| Compound | Case | Functional | Remark | Isotropic part of the ⁷⁵As hyperfine interaction [MHz] | ⁷⁵As anisotropic hyperfine constant b (A∥ = a + 2b) [MHz] |
|---|---|---|---|---|---|
| ZB gallium(III) arsenide | defect pair of the Ga vacancy and a substitutional Sn impurity at the Ga site, charge 0, spin 1, about Cs symmetry, nucleus: As with 4 Ga at 2.45 to 2.48 Å, 4.1 Å from the atom with the most spin, mean of 2 alike | HSE06 | probably depends on the cell's size; the isotropic part lacks core polarization; in a test radical the isotropic part was over 25% off the all-electron value | 7.45 | 9.43 |